Simulation summary

Crystal, Symmetry, Functional, Remark, Net moment [μB per atom]
SiAs2Te4, "R-3m, no. 166", r²SCAN+D4, -, 0.0
AgBi4Cu3O4Se4, P-42m, r²SCAN+rVV10, -, 0.0
La5Rh3, Pnma, r2SCAN meta-GGA, -, 0.0
Cs3Rb6Tl3Re12Te29Se, "R3, no. 146", r²SCAN+rVV10, -, 0.0
Hg2W3MoSe6S2, R-3m, r²SCAN+rVV10, -, 0.0
ordered Hf0.75Ti0.25Ru, "Im-3m, no. 229", r2SCAN meta-GGA, -, 0.0
Ge2Si, "P43212, no. 96", HSEsol, -, 0.0
Cs2GeICl3, "Pnma, no. 62", r2SCAN meta-GGA, -, 0.0
Be3MnS4, "I-42m, no. 121", r2SCAN meta-GGA, -, 0.0
V3C8O6, "P-31m, no. 162", r2SCAN meta-GGA, the magnetic order is undecided, 0.2
ZrSn2Se4, "C2/m, no. 12", r²SCAN+rVV10, -, 0.0
ordered Mg0.2Zn0.8O, "I4/m, no. 87", r2SCAN meta-GGA, -, 0.0
HfTa2Nb5, "Cmmm, no. 65", r2SCAN meta-GGA, -, 0.0
AgGeSbSe3, "Cc, no. 9", HSEsol, -, 0.0
RuRh3AgP12, "R-3, no. 148", r²SCAN+rVV10, -, 0.0
Tm2Cu(SO4)2(TeO3)2, P-1, r²SCAN+U, 4f moments left out, 0.0
La2NiP2, "P63/mmc, no. 194", r2SCAN meta-GGA, -, 0.0
tetragonal Al2S3, -, HSE06 hybrid DFT, -, 0.0
RaNbO3, "Pm-3m, no. 221", HSE06 hybrid DFT, -, 0.1
Li4NiH4, "P42/n, no. 86", r2SCAN meta-GGA, -, 0.0
LiMg4InSi, P4/mmm, r2SCAN meta-GGA, -, 0.0
Sc3Al3C2O5, "P63/mmc, no. 194", r²SCAN+rVV10, -, 0.0
Cu3GaTiSe4, P-43m, HSE06 hybrid DFT, -, 0.0
FeV2O6, "C2/c, no. 15", r²SCANh, -, 0.0